{"formula": "RuO2* → RuO* + O* on Ru(10-11)", "xc": "rev-vdW-DF2", "Ru-O bond length in the transition state (breaking bond) [Å]": 2.32, "magnitude of the TS imaginary frequency with the slab atoms held fixed [cm^-1]": 187, "net atomic Bader charges summed over the adsorbate in the transition state [e]": -0.75, "ΔE_ZPE‡ for the forward reaction [eV]": -0.02}
{"formula": "amorphous SiO2 with 4.1 OH per nm²", "case": "reaction O-H* + O-Mo(NtBu)2(NMe2)* → (O)2Mo(NtBu)2* + HNMe2 (later ligand exchange; following O-H* + Mo(NtBu)2(NMe2)2 → O-Mo(NtBu)2(NMe2)* + HNMe2; the grafted Mo is bonded to one O of the surface), 1.45 nm² cell", "xc": "HSE06-D3(BJ)//r²SCAN+rVV10", "remark": "r2SCAN+rVV10 missed its lab check on barriers; may be largely strain; one patch of a glass that a learned potential made", "barrier height [eV]": 0.60, "reverse activation energy from the adsorbed products [eV]": 0.53, "overall kinetic barrier for reaction and desorption (largest cumulative climb between any state and a later one) [eV]": 0.71}
{"formula": "a free-standing (-111) film of 6 cation layers cut from monoclinic (P21/c) ZrO2", "case": "bare, doped with 1 Sr for Zr and 1 O vacancy per 44 Å² cell, dopants in the outermost cation layer", "xc": "r²SCAN+rVV10", "remark": "not checked against measurements", "mean Sr ECoN": 5.0, "average Sr–ligand distance in the first coordination shell [Å]": 2.436, "mean QTAIM charge of Sr [e]": 1.64, "smallest separation between strontium and a vacant oxygen site [Å]": 1.95, "average change in bond vectors far from the dopants [Å]": 0.00}
{"formula": "gas-phase dissociative electron capture by [TaCl5(thf)] producing [TaCl5]⁻ and neutral tetrahydrofuran", "case": "thf: tetrahydrofuran", "xc": "ωB97M-V//ωB97X-D3(BJ)", "remark": "not checked against measurements", "thermochemical threshold Eth(0 K) [eV]": -1.58}
{"formula": "gas-phase reaction Si(nPr)(OMe)3 + NH3 → Si(nPr)(NH2)(OMe)2 + MeOH", "xc": "ωB97M(2)//PBE0-D3(BJ)", "remark": "not checked against measurements; the barrier from the reactants' complex may be much higher", "ΔH^‡ at 298 K for one step, referenced to isolated reactants [kJ mol⁻¹]": 123.9}
{"formula": "the reaction Mo(N(CH3)2)* → Mo* + N(CH3)2* on Si-terminated tetragonal MoSi2(112)", "xc": "harmonic transition-state theory on RPBE//rev-vdW-DF2", "remark": "the saddle has no imaginary mode on a rigid slab; the barrier may be too low, as DFT didn't follow the whole path", "200 °C forward rate constant, log10(k/s⁻¹)": 2.0, "300 °C forward rate constant, log10(k/s⁻¹)": 3.9, "400 °C forward rate constant, log10(k/s⁻¹)": 5.2, "log10 of the backward rate constant in site⁻¹ s⁻¹ at 300 °C and unit coverages": 3.9}
{"formula": "reaction Mo((CH3)3CN)2(N(CH3)2)2(g) + 8 H2O(g) → Mo(s) + 2 CH3C(CH2)CH3(g) + 4 CO2(g) + 15 H2(g) + 2 N2(g)", "xc": "ωB97M(2) with measured sublimation enthalpies", "remark": "the same calculation in ωB97M-V missed its lab check", "heat of reaction at 298 K (ΔH) [eV]": 4.66}
{"formula": "the reaction CH3C(O)CHC(CH2)O* → CH3C(O)CHCCH2* + O* on Al/Sc-terminated Al3Sc(111)", "xc": "harmonic transition-state theory on rev-vdW-DF2", "remark": "this method missed its lab check on barriers", "200 °C forward rate constant, log10(k/s⁻¹)": 7.8, "300 °C forward rate constant, log10(k/s⁻¹)": 8.5, "400 °C forward rate constant, log10(k/s⁻¹)": 9.1, "log10 of the backward rate constant in site⁻¹ s⁻¹ at 300 °C and unit coverages": -4.5}
{"formula": "polar orthorhombic (Pca21) HfO2 with Sr on 3.12% of the cation sites and compensating vacancies on 1.56% of the O sites", "case": "(111) film at +2% biaxial strain, one quasi-random Hf31SrO63 cell, lowest unconstrained path found for polarization reversal in 32 formula units", "xc": "r²SCAN+rVV10", "remark": "not checked against measurements; the path passes a structure below both polar states", "polarisation switching barrier [meV per formula unit]": 34.3}
{"formula": "a-MgSiO3", "case": "reaction Si-O + NH3 → Si-NH2 + H-O of one molecule with one Si-O bond, at one 1.65 Å bond picked for a low transition state, with the attacked Si bonded to 4 O, and the leaving O to 1 Si and 2 Mg at angles of 93° and 113° to the bond", "xc": "transition-state theory on r²SCAN+rVV10", "remark": "not checked against measurements; a learned potential made the glass; other bonds change too; may be several orders of magnitude too high; the search is unsure in glasses with a metal; the highest of 2 saddles; rough, as the saddle's unstable mode wasn't resolved; no tunnelling or back reaction", "log10 of the reaction rate per bond in s⁻¹ at 25 °C, in equilibrium with the gas at 1 bar": -19.5}
{"formula": "isolated neutral Be–Pd atom pair", "case": "lowest electronic state found, spin-unrestricted", "xc": "scalar-relativistic ωB97M-V", "remark": "unlike r2SCAN's", "net number of unpaired electrons at 0.2 Å": 0.00}
{"formula": "a 4-layer stack of WSe2 in AbA BcB CbC BcB stacking", "case": "sites lettered from the bottom, anions in capitals", "xc": "r²SCAN+rVV10", "remark": "not checked against measurements", "change in average atomic-site electrostatic potential from layer 1 to layer 2 (numbered from the bottom up) [mV]": -40.1, "areal density of electrons transferred upward from layer 1 to layer 2 [×10¹² cm⁻²]": 1.36, "change in average atomic-site electrostatic potential from layer 2 to layer 3 (numbered from the bottom up) [mV]": -0.7, "areal density of electrons transferred upward from layer 2 to layer 3 [×10¹² cm⁻²]": -0.02, "change in average atomic-site electrostatic potential from layer 3 to layer 4 (numbered from the bottom up) [mV]": -7.3, "areal density of electrons transferred upward from layer 3 to layer 4 [×10¹² cm⁻²]": 0.09}